Calculated properties

hydrogenated amorphous silicon carbide (a-SiC:H, 42 at.% H, Si$_{40}$C$_{44}$H$_{60}$ cell), reaction Si-Si + H2O → Si-OH + H-Si of one molecule with one Si-Si bond, at one 2.39 Å bond picked for a low transition state, with the attacked Si bonded to 2 C and 2 Si, and the leaving Si to 1 H, 2 C and 1 Si at angles of 98°, 116° and 116° to the bond
functional: PBE0-D3(BJ) on r2SCAN+rVV10 geometries
remark: not checked against measurements; the glass is a bond-switching model
energy of the molecule beside the bond before it reacts (relative to the free gas and the empty glass): -0.18 eV

monoclinic (P21/c) ZrO2 with Sn on 25% of the cation sites, stress-free, one quasi-random Zr24Sn8O64 cell
functional: r2SCAN+rVV10
remark: not checked against measurements
energy relative to the polar Pca21 phase: -26.7 meV per formula unit